First-principles data

* Si (silicon), complex of boron at a substitutional site and interstitial iron, charge +1, spin 2, about Cs symmetry, nucleus: Si with 4 Si at 2.36 to 2.40 Å and 1 Fe at 2.87 Å, 2.87 Å from the atom with the most spin, mean of 2 alike: PBEsol on HSE06 geometries spin density integrated over the atom's Voronoi cell 0.015 electrons
* 4H-silicon carbide, complex of a boron-for-carbon substitution and a boron-for-carbon substitution, 4H polytype, charge -1, spin 1/2, on the quasi-cubic site of C and the quasi-cubic site of C, about Cs symmetry, nucleus: Si with 3 C at 1.89 to 1.91 Å and 1 B at 1.92 Å, 1.92 Å from the atom with the most spin, mean of 2 alike: HSE06 spin density integrated over the atom's Voronoi cell 0.001 electrons, local s-channel spin population (PAW-sphere projection) -0.002 electrons, spin-up minus spin-down p occupation in the atom's PAW sphere -0.004 electrons, d-orbital spin population in the atom's PAW sphere 0.004 electrons